First-principles data

AgCd2AlO4 (space group I-42m), Li_Cd center, in equilibrium with the phases into which the crystal would decompose | r²SCAN with HSE06 band edges (remark: further charges may be stable) | formation energy with Fermi level in mid gap 1.59 eV
Ag2CdSnS4 (space group Pc), Sr on Ag's site, site 2a at 0 0.16 0, in the growth that favours it most | r²SCAN+rVV10 with HSE06 band edges | formation energy with Fermi level in mid gap 0.80 eV
(100) CuInSiS4 surface (space group I-4), outermost layer half a layer of S, subsurface S | r2SCAN meta-GGA | filled surface states above valence top 0.40 eV | tensile surface stress averaged over directions -0.2 N/m
ZnGa3ON3 (space group P1), V_Zn center, site 1a at 0.16 0.82 0.25, in equilibrium with the phases into which the crystal would decompose | r²SCAN with HSE06 band edges | formation energy with Fermi level in mid gap 4.18 eV